monoclinic HfO2 (P21/c), C on O's site next to Sn on Hf's site, on the O site with 3 Hf neighbours at a mean 2.08 Å, net spin 2 μB at charge 0 and 1 μB at charge -1, in a metastable form at charge -1
functional: r2SCAN
remark: one charge is never the lowest (negative U); the spin is unsure; such values missed their lab check
Franck–Condon relaxation energy in charge state 0 after a vertical transition from charge state -1: 0.96 eV
Huang–Rhys factor in charge state 0, starting from the geometry of charge state -1: 25
effective vibrational quantum ħΩ at charge 0 along the generalized coordinate Q between charge states 0 and -1: 31 meV
Franck–Condon relaxation energy in charge state -1 after a vertical transition from charge state 0: 1.01 eV
Huang–Rhys factor in charge state -1, starting from the geometry of charge state 0: 26
effective vibrational quantum ħΩ at charge -1 along the generalized coordinate Q between charge states 0 and -1: 32 meV